First-principles data

We ran anisotropic Eliashberg theory in r²SCAN on MgZr8 [Cmcm] (spin-orbit: if heavy) and found that its anisotropic Migdal–Eliashberg critical temperature T_c (r²SCAN, SOC-corrected where applicable) is 2.1 K. We ran anisotropic Eliashberg theory in r²SCAN on HoPd5As [P4/mmm] and found that its anisotropic Migdal–Eliashberg critical temperature T_c (r²SCAN, SOC-corrected where applicable) is 0.0 K. When NdCoSi2 [Cmcm] is calculated with anisotropic Eliashberg theory in r²SCAN, the anisotropic Migdal–Eliashberg critical temperature T_c (r²SCAN, SOC-corrected where applicable) is 2.5 K. When Li3ZnAl2 [P21/m] is calculated with anisotropic Eliashberg theory in r²SCAN, the anisotropic Migdal–Eliashberg critical temperature T_c (r²SCAN, SOC-corrected where applicable) is 0.0 K. When body-centered cubic Nb is calculated with anisotropic Eliashberg theory in r²SCAN, the anisotropic Migdal–Eliashberg critical temperature T_c (r²SCAN, SOC-corrected where applicable) is 16.8 K. When Sr4GaSi3 [Amm2] (spin-orbit: if heavy) is calculated with anisotropic Eliashberg theory in r²SCAN, the anisotropic Migdal–Eliashberg critical temperature T_c (r²SCAN, SOC-corrected where applicable) is 0.0 K. When Nb2Si [I4/mcm] is calculated with anisotropic Eliashberg theory in r²SCAN, the anisotropic Migdal–Eliashberg critical temperature T_c (r²SCAN, SOC-corrected where applicable) is 0.4 K. When BaIn2Ge2 [P-3m1] is calculated with anisotropic Eliashberg theory in r²SCAN, the anisotropic Migdal–Eliashberg critical temperature T_c (r²SCAN, SOC-corrected where applicable) is 0.0 K.